r2SCAN+D4 predicts that ordered AuBr₀.₂₅Cl₀.₇₅ [Pmm2, #25] has a mean atomic volume of 26.0 Å^3/atom. r2SCAN+rVV10 fit to orders gives Co₂PtS₃ [P4̄m2, #115] a magnon band width W_mag (fit to spin configurations) of 134 meV and a Weiss temperature θ from a fit to spin-configuration energies of -875 K. r2SCAN+rVV10 predicts that Tl₂ZnSiSe₄ [I4̄, #82] has a mass per unit volume of 6.31 g/cc, an energy above the lowest-energy combination of other phases of 53 meV per atom and a cohesive energy (E_coh) of 3.32 eV per atom. r2SCAN+U predicts that Co2FeSb3O12 [P21/c] has a mass per unit volume of 6.17 g/cc and an energy above the lowest-energy combination of other phases of 24 meV per atom.